DFT results

a bilayer of PtSSe (Se-Pt-S from the bottom) on ZrS2 in AbC AcB stacking, sites lettered from the bottom, anions in capitals, strained to a common lattice by rev-vdW-DF2 with spin-orbit coupling (remark: not checked against measurements) => valence band maximum relative to the vacuum above (at 0.41 of the way from Γ to K) -6.437 eV, share of the valence band maximum on layer 1 from the bottom 1 %, share of the valence band maximum on layer 2 from the bottom 99 %, conduction band minimum relative to the vacuum above (at M) -6.177 eV, share of the conduction band minimum on layer 1 from the bottom 99 %, share of the conduction band minimum on layer 2 from the bottom 1 %
HfSSe monolayer on a GaSe monolayer in AbbA BcA stacking, with HfSSe ordered Se-Hf-S from the bottom, sites lettered from the bottom, anions in capitals, strained to a common lattice by DFT (LDA) (remark: not checked against measurements) => valence band maximum relative to the vacuum above -5.870 eV, conduction band minimum relative to the vacuum above -5.246 eV
bilayer ZnBr₂ on HfSe₂ (CdI₂-type, parallel, AbC AbC), sites lettered from the bottom, anions in capitals, strained to a common lattice by rev-vdW-DF2 with spin-orbit coupling (remark: not checked against measurements) => valence band maximum relative to the vacuum above (at Γ) -5.397 eV, share of the valence band maximum on layer 1 from the bottom 100 %, share of the valence band maximum on layer 2 from the bottom 0.00 %, conduction band minimum relative to the vacuum above (at M) -5.078 eV, share of the conduction band minimum on layer 1 from the bottom 99 %, share of the conduction band minimum on layer 2 from the bottom 1 %
parallel-stacked MgCl₂ (top)/ZrS₂ (bottom) bilayer in the AbC BcA configuration, sites lettered from the bottom, anions in capitals, strained to a common lattice by HSE06 on r2SCAN+rVV10 geometries (remark: not checked against measurements) => valence band maximum relative to the vacuum above (at Γ) -7.025 eV, share of the valence band maximum on layer 1 from the bottom 100 %, share of the valence band maximum on layer 2 from the bottom 0.00 %, conduction band minimum relative to the vacuum above (at M) -5.087 eV, share of the conduction band minimum on layer 1 from the bottom 100 %, share of the conduction band minimum on layer 2 from the bottom 0.00 %
1L GaInSe₃ (α-In₂Se₃ prototype, bottom→top Se-Ga-Se-In-Se), relaxed from a polar start, fourfold metal below and sixfold above by PBEsol with spin-orbit coupling (remark: not checked against measurements) => valence band maximum relative to the vacuum above (at Γ) -6.039 eV, conduction band minimum relative to the vacuum above (at Γ) -5.708 eV
bilayer of GaSe-type GaInS2 (S-In-Ga-S from the bottom) on HfSe2 in AbC BaaB stacking, sites lettered from the bottom, anions in capitals, strained to a common lattice by HSE06 on r2SCAN+rVV10 geometries (remark: not checked against measurements) => valence band maximum relative to the vacuum above (at Γ) -5.687 eV, share of the valence band maximum on layer 1 from the bottom 100 %, share of the valence band maximum on layer 2 from the bottom 0.00 %, conduction band minimum relative to the vacuum above (at M) -4.494 eV, share of the conduction band minimum on layer 1 from the bottom 99 %, share of the conduction band minimum on layer 2 from the bottom 1 %
a bilayer of α-In2Se3-type In2S3 (fourfold side down) on α-In2Se3-type In2S3 (fourfold side up) in AcBbA BcCaB stacking, at +4% biaxial strain, sites lettered from the bottom, anions in capitals by rev-vdW-DF2 (remark: not checked against measurements) => valence band maximum relative to the vacuum above -7.162 eV, conduction band minimum relative to the vacuum above -6.520 eV
parallel bilayer of Bi2Se3 in AbCaB AbCaB stacking, sites lettered from the bottom, anions in capitals by HSE06 on r2SCAN+rVV10 geometries (remark: not checked against measurements) => valence band maximum relative to the vacuum above (at 0.08 of the way from Γ to K) -6.109 eV, share of the valence band maximum on layer 1 from the bottom 50 %, share of the valence band maximum on layer 2 from the bottom 50 %, conduction band minimum relative to the vacuum above (at Γ) -4.958 eV, share of the conduction band minimum on layer 1 from the bottom 50 %, share of the conduction band minimum on layer 2 from the bottom 50 %
α-In₂Se₃-type monolayer Al₂S₂Se (S-Al-Se-Al-S, bottom to top), relaxed from a polar start, fourfold metal below and sixfold above by DFT (PBEsol) (remark: not checked against measurements; another form is lower than the polar one) => valence band maximum relative to the vacuum above -6.607 eV, conduction band minimum relative to the vacuum above -5.266 eV
2L MoSi₂N₄ (parallel, AbBcBbA BcCaCcB), under a vertical pressure of 4 GPa, sites lettered from the bottom, anions in capitals by optB86b-vdW (remark: not checked against measurements) => valence band maximum relative to the vacuum above -5.173 eV, conduction band minimum relative to the vacuum above -3.755 eV
2L WSi₂N₄ (parallel, AbBcBbA BcCaCcB), under a vertical pressure of 8 GPa, sites lettered from the bottom, anions in capitals by rev-vdW-DF2 (remark: not checked against measurements) => valence band maximum relative to the vacuum above -4.775 eV, conduction band minimum relative to the vacuum above -3.207 eV
a bilayer of GaSe-type GaInSe2 (Se-In-Ga-Se from the bottom) on GaSe-type GaInSe2 (Se-Ga-In-Se from the bottom) in AbbA BaaB stacking, sites lettered from the bottom, anions in capitals by r2SCAN+rVV10 (remark: not checked against measurements) => valence band maximum relative to the vacuum above (at 0.18 of the way from Γ to K) -5.754 eV, share of the valence band maximum on layer 1 from the bottom 50 %, share of the valence band maximum on layer 2 from the bottom 50 %, conduction band minimum relative to the vacuum above (at Γ) -4.198 eV, share of the conduction band minimum on layer 1 from the bottom 50 %, share of the conduction band minimum on layer 2 from the bottom 50 %
vertically stacked bilayer of SnSSe over ZrSe₂ (SnSSe ordered S-Sn-Se from below) in AbC BcA stacking, sites lettered from the bottom, anions in capitals, strained to a common lattice by rev-vdW-DF2 (remark: not checked against measurements; rough, as the gap is nearly or fully closed) => valence band maximum relative to the vacuum above -5.541 eV, conduction band minimum relative to the vacuum above -5.399 eV
monolayer HfSe2 on a polar monolayer of α-In2Se3-type In2Te3, 2×2 on √3×√3 cells, rotated by 30°, the polar layer strained to fit, the polar layer's dipole away from HfSe2, which lies on its sixfold side by rev-vdW-DF2 with spin-orbit coupling (remark: not checked against measurements) => valence band maximum relative to the vacuum above (at Γ in the supercell's folded zone) -5.490 eV, share of the valence band maximum on layer 1 from the bottom 1 %, share of the valence band maximum on layer 2 from the bottom 99 %, conduction band minimum relative to the vacuum above (at Γ in the supercell's folded zone) -5.197 eV, share of the conduction band minimum on layer 1 from the bottom 2 %, share of the conduction band minimum on layer 2 from the bottom 98 %
AP-stacked bilayer of GaSe-structured InS with the AbbA CbbC stacking sequence, sites lettered from the bottom, anions in capitals by r2SCAN+rVV10 (remark: not checked against measurements) => valence band maximum relative to the vacuum above (at 0.18 of the way from Γ to K) -6.374 eV, share of the valence band maximum on layer 1 from the bottom 50 %, share of the valence band maximum on layer 2 from the bottom 50 %, conduction band minimum relative to the vacuum above (at Γ) -4.533 eV, share of the conduction band minimum on layer 1 from the bottom 50 %, share of the conduction band minimum on layer 2 from the bottom 50 %